Simulation summary

Task: estimate the PBEsol result for a neutral C vacancy (V_C) (site 1 of 6) in Al₄HfZr₂C₆ in R3m (52-atom cell).
Answer: density of electronic states g(E) within roughly 0.4 eV on either side of the Fermi level 0.096 states/eV per atom

Q: What does HSE06 give for V substituting for Mo (14-fold site) in Mo4Co3 in P6/mmm (6.25% V)?
A: The density of electronic states g(E) within roughly 0.4 eV on either side of the Fermi level is 0.643 states/eV per atom.